Within r²SCAN, an O atom (bonded to 3 Ga; 2.88 Å from the defect) at interstitial H (charge -1; as H on metal; nearest metals In at 1.8 Å, Ga at 2.1 Å, In at 2.3 Å, Ga at 3.3 Å and In at 3.4 Å) in amorphous indium-gallium oxide (1:1 In:Ga) (remark: not checked against measurements; a learned potential made the glass; usually not the lowest form at this charge; without the cell's charged background, about 0.2 eV higher per unit of positive charge; with the core hole its sign may differ) is found to have an initial-state chemical shift of the O 1s binding energy from its mean in the defect-free film of -0.16 eV and an initial-state chemical shift of the O 1s XPS binding energy from the same atom's defect-free value of -0.20 eV.
The model's 24 Al atoms bonded to five O in the amorphous Al2O3 in a stack of 1L MoS2 covered by amorphous Al2O3 was studied in PBEsol on HSE06+D3(BJ) geometries (remark: atoms' shifts narrowly missed their lab check; one small model of the interface; the frozen core made Al's shifts 12% off in test molecules), where its site-averaged Al 2p XPS binding energy shift from the mean peak position inside the amorphous Al2O3 (initial-state approximation) equals 0.03 eV, its lowest value of the initial-state Al 2p core-level shift (CLS) with the mean line inside the a-Al2O3 layer taken as zero equals -0.58 eV and its max. initial-state Al 2p BE shift (vs. mean BE inside the a-Al2O3) equals 0.75 eV.
Ce-doped polar orthorhombic ZrO2 (Pca2₁) with Ce on 6.25% of cation sites (stress-free, Zr30Ce2O64 SQS supercell, one configuration) was studied in DFT-LDA (remark: not checked against measurements), where its BH equals 223 GPa and its modulus of rigidity (Hill average) equals 105 GPa.
H interstitial in amorphous In-Zn-O (In:Zn = 1:1) (EF at CBM, ½H2 as reference state, 162-atom structure no. 4) was studied in HSE06 (relaxed in HSE06) (remark: a learned potential made the glass; not checked against measurements; corrected for the glass's own relaxation), where its site-minimum formation energy, charge +1 equals -1.54 eV.
the hcp Ru (10-11)[1-210] symmetrical tilt grain boundary containing N (interstitial solute, areal density 2.53 nm⁻²) was studied in r²SCAN + Landauer transport (remark: this method missed its lab check on pure metals' clean boundaries), where its increase in resistance-area product over the clean boundary equals 0.179 fΩ m², its RA product equals 0.462 fΩ m², its R̄ equals 42.9 % and its Landauer conductance per unit area equals 0.9277 ×10¹⁵ S/m².
The etch step (*CH2)2(*O)SiF + HF(g) → (*CH2)2SiF2 + *OH (HF breaking the Si-O back bond; CH2 in place of two of the site's O neighbours) on α-cristobalite SiO2(101) with 4.9 single silanols per nm² (1.63 nm² cell) was studied in transition-state theory on HSE06-D3(BJ)//r²SCAN+rVV10 with a CCSD(T) cluster correction (remark: r2SCAN+rVV10 missed its lab check on barriers), where its log base 10 of the number of barrier crossings per second per open site from the gas at 25 °C and 1 Torr equals -20.9, its log base 10 of the number of barrier crossings per second per open site from the gas at 250 °C and 1 Torr equals -10.9, its log base 10 of the number of barrier crossings per second per open site from the gas at 600 °C and 1 Torr equals -5.6, its decadic logarithm of the barrier-crossing rate constant in s⁻¹ from the adsorbed state at 25 °C equals -20.5, its decadic logarithm of the barrier-crossing rate constant in s⁻¹ from the adsorbed state at 250 °C equals -6.5 and its decadic logarithm of the barrier-crossing rate constant in s⁻¹ from the adsorbed state at 600 °C equals 0.9.
Si0.5Ge0.5(100), with OH on each dimer's Si and H on its Ge, on alternate sides of the row, after replacing 1.6 OH per nm² by Cl (lateral cell area of 1.23 nm²) was studied in r²SCAN+rVV10 (remark: one random arrangement of the alloy), where its ⟨q_Bader⟩, added Cl, CN_Si = 1 equals -0.79 e and its average Cl–Si bond length of added Cl bonded to 1 Si equals 2.085 Å.
Within ωB97M-V//ωB97X-D3(BJ), the fragmentation pathway [C6F12O]⁺ → CF3CF2C(O)C(CF3)2 + [F]⁺ (gas phase) (parent molecule: perfluoro(2-methyl-3-pentanone)) (remark: not checked against measurements) is found to have a dissociation energy (T = 0 K) of 10.82 eV.